Computed values

[r²SCAN+rVV10] Ga1 Na1 S2 (C2/c): E_form = -1.13 eV/atom
[r²SCAN+rVV10] Ba3 O5 Si1 (I4/mcm): bulk modulus = 88 GPa
[r2SCAN] Mn5CuSb3 (P4/nmm) (remark: the magnetic order is undecided): net spin moment = 0.00 Bohr magnetons per atom
[r2SCAN] Ca2 Cu1 O3 (Immm): modulus of elasticity in shear = 71 GPa, E-modulus = 179 GPa
[r2SCAN] Ga6 Gd1 O36 Y17 (P1), (011)-oriented surface: specific surface energy = 1.13 J m-2
[r2SCAN] C18 Si17 Sn1 Ta36 (P-6m2): modulus of elasticity in shear = 117 GPa, E-modulus = 301 GPa
[r2SCAN] Fe1 Li1 Mo3 O8 Zn1 (R3m): theoretical energy band gap = 0.18 eV
[r2SCAN] scheelite-type BaMoO4: density = 4.90 g/cc, formation energy with respect to competing phases = -114 meV/atom, energy of cohesion = 5.91 eV/atom [measured: density = 4.975 g/cm³ (298 K)]